We ran HSE06 on Hf1 Mg1 Ni4 (space group F-43m) (biaxially strained by -2.4% in the (001) plane) and found that its D(E) averaged from about 0.2 eV below to about 0.2 eV above E_F is 0.390 states/eV per atom.

When Ni2 P2 Sr1 (space group I4/mmm) is calculated with rMS-RPBEl, the D(E) averaged from about 0.2 eV below to about 0.2 eV above E_F is 0.603 states/eV per atom.

When Cr1 Sb2 Zr6 (space group P-62m) is calculated with r2SCAN+rVV10, the D(E) averaged from about 0.2 eV below to about 0.2 eV above E_F is 0.838 states/eV per atom.

We ran OFR2 on C5 Mo3 V1 W1 (space group Amm2) and found that its D(E) averaged from about 0.2 eV below to about 0.2 eV above E_F is 0.389 states/eV per atom.

When Co3 Ni2 Pt1 (space group P3m1) is calculated with WC, the D(E) averaged from about 0.2 eV below to about 0.2 eV above E_F is 1.069 states/eV per atom, the spin polarization ratio near the Fermi energy is -69.57 % and the largest atomic spin magnetic moment is 1.791 Bohr magnetons.

When Al2 C2 Ta1 (space group C2/c) is calculated with AM05, the D(E) averaged from about 0.2 eV below to about 0.2 eV above E_F is 0.258 states/eV per atom.

When Mn4 Nb5 Ru1 (space group P4/mmm) (biaxially strained by +3% in the (001) plane) is calculated with r2SCAN (remark: doubtful: the average over energy may be far from the value at the Fermi level itself, and can even change the other way), the D(E) averaged from about 0.2 eV below to about 0.2 eV above E_F is 0.441 states/eV per atom.

We ran rev-vdW-DF2+SOC on Fe1 Y1 (space group P63/mmc) and found that its D(E) averaged from about 0.2 eV below to about 0.2 eV above E_F is 1.117 states/eV per atom.

We ran MS2 on As1 Cu3 Se4 (space group P-43m) and found that its D(E) averaged from about 0.2 eV below to about 0.2 eV above E_F is 0.362 states/eV per atom.

When Pd1 Te5 (space group C2/m) (biaxially strained by -2% in the (001) plane) is calculated with r2SCAN, the D(E) averaged from about 0.2 eV below to about 0.2 eV above E_F is 0.175 states/eV per atom, the ΔE vs. the undeformed cell is 3.881 meV atom⁻¹ and the mean biaxial stress (tension positive) is -1.076 GPa.

When C15 ZrCo2 is calculated with LAK, the D(E) averaged from about 0.2 eV below to about 0.2 eV above E_F is 1.224 states/eV per atom.

We ran MS-PBEl on MgCdCo2Ni2In2 (space group P-4m2) (at 8 GPa) and found that its D(E) averaged from about 0.2 eV below to about 0.2 eV above E_F is 0.474 states/eV per atom, its spin polarization ratio near the Fermi energy is -14.74 % and its largest atomic spin magnetic moment is 1.306 Bohr magnetons.

When As1 In2 P1 (space group P4/mmm) is calculated with PBEsol, the D(E) averaged from about 0.2 eV below to about 0.2 eV above E_F is 0.518 states/eV per atom and the average band velocity magnitude at E_F is 6.938 10⁵ m/s.

We ran r2SCAN+rVV10 on Ni4 Re1 Y1 (space group F-43m) and found that its D(E) averaged from about 0.2 eV below to about 0.2 eV above E_F is 0.776 states/eV per atom, its spin polarization ratio near the Fermi energy is -67.79 % and its largest atomic spin magnetic moment is 1.958 Bohr magnetons.

We ran optB86b-vdW on In1 Mn1 Rh2 (space group P4/mmm) (biaxially strained by -2% in the (001) plane) and found that its D(E) averaged from about 0.2 eV below to about 0.2 eV above E_F is 0.630 states/eV per atom, its average band velocity magnitude at E_F is 2.630 10⁵ m/s, its spin polarization ratio near the Fermi energy is 70.48 %, its largest atomic spin magnetic moment is 3.467 Bohr magnetons, its ΔE vs. the undeformed cell is 8.705 meV atom⁻¹ and its mean biaxial stress (tension positive) is -4.275 GPa.

When Hf2MoC2N (space group Imm2) is calculated with PBEsol, the D(E) averaged from about 0.2 eV below to about 0.2 eV above E_F is 0.364 states/eV per atom.

When Li3 Mg1 (space group Fm-3m) (using the Li3Tl cell parameters) is calculated with PBEsol, the D(E) averaged from about 0.2 eV below to about 0.2 eV above E_F is 0.509 states/eV per atom, the average band velocity magnitude at E_F is 7.444 10⁵ m/s, the isotropic shear modulus μ (Hill approximation) is 7.84 GPa, the Hill-averaged Young's modulus is 21.55 GPa, the C11 is 31.20 GPa and the C12 is 27.02 GPa.

When Ag1 Cu1 Pd8 (space group P4/m) is calculated with HSE06, the D(E) averaged from about 0.2 eV below to about 0.2 eV above E_F is 0.900 states/eV per atom.

When In5 P1 Sb4 (space group R3m) is calculated with revTPSS, the D(E) averaged from about 0.2 eV below to about 0.2 eV above E_F is 0.044 states/eV per atom.

We ran LDA (VWN) on Se6 Sn2 V1 (space group P-31m) (remark: not the ground state; doubtful) and found that its D(E) averaged from about 0.2 eV below to about 0.2 eV above E_F is 0.500 states/eV per atom.

When Hf1 Rh5 (space group Cmmm) (biaxially strained by +3% in the (100) plane) is calculated with vdW-DF-cx, the D(E) averaged from about 0.2 eV below to about 0.2 eV above E_F is 1.186 states/eV per atom.

We ran r2SCAN on MgLa3Ru (space group Pm-3m) and found that its D(E) averaged from about 0.2 eV below to about 0.2 eV above E_F is 0.905 states/eV per atom.

When C5 Ge4 Si1 (space group Cm) (uniaxial ε_[010] = +1.5%, ε_⊥ = 0) is calculated with revTPSS (remark: doubtful), the D(E) averaged from about 0.2 eV below to about 0.2 eV above E_F is 0.100 states/eV per atom.

When Co2NiSn (space group P4/mmm) is calculated with PBEsol, the D(E) averaged from about 0.2 eV below to about 0.2 eV above E_F is 1.317 states/eV per atom, the average band velocity magnitude at E_F is 1.571 10⁵ m/s, the spin polarization ratio near the Fermi energy is -77.92 %, the largest atomic spin magnetic moment is 1.013 Bohr magnetons, the MAE per atom (> 0 for easy axis) is -0.099 meV atom⁻¹ and the MAE per unit volume (positive for easy-axis anisotropy) is -1.274 MJ/m³.

We ran AM05 on Ir3 Mo1 Ta4 (space group I4/mmm) and found that its D(E) averaged from about 0.2 eV below to about 0.2 eV above E_F is 0.918 states/eV per atom.

We ran LDA on Re8 V1 (space group I4/mmm) and found that its D(E) averaged from about 0.2 eV below to about 0.2 eV above E_F is 0.968 states/eV per atom.

When F6 Mo1 Sr1 (space group R-3) is calculated with PBEsol, the D(E) averaged from about 0.2 eV below to about 0.2 eV above E_F is 0.962 states/eV per atom, the spin polarization ratio near the Fermi energy is 100 % and the largest atomic spin magnetic moment is 1.679 Bohr magnetons.

We ran v2-sregTM on technetium hexafluoride (TcF6) (space group R-3) (at a pressure of 2 GPa) and found that its D(E) averaged from about 0.2 eV below to about 0.2 eV above E_F is 1.568 states/eV per atom.

When Co3 Nb1 Ru1 Ta1 (space group R3m) (biaxially strained by +2.4% in the (11-20) plane) is calculated with PBEsol, the D(E) averaged from about 0.2 eV below to about 0.2 eV above E_F is 1.498 states/eV per atom, the spin polarization ratio near the Fermi energy is -5.86 %, the largest atomic spin magnetic moment is 0.459 Bohr magnetons, the ΔE vs. the undeformed cell is 18.98 meV atom⁻¹ and the mean biaxial stress (tension positive) is 9.514 GPa.

When O1 Sc2 Y2 (space group P4/mmm) (at a pressure of 6 GPa) is calculated with LAK, the D(E) averaged from about 0.2 eV below to about 0.2 eV above E_F is 0.909 states/eV per atom.

We ran HISS+SOC on Co1 Re1 Ti4 (space group Cmmm) and found that its D(E) averaged from about 0.2 eV below to about 0.2 eV above E_F is 0.791 states/eV per atom.

We ran r2SCAN on Cr4C3O (space group Cmmm) and found that its D(E) averaged from about 0.2 eV below to about 0.2 eV above E_F is 0.478 states/eV per atom, its spin polarization ratio near the Fermi energy is 73.14 % and its largest atomic spin magnetic moment is 2.517 Bohr magnetons.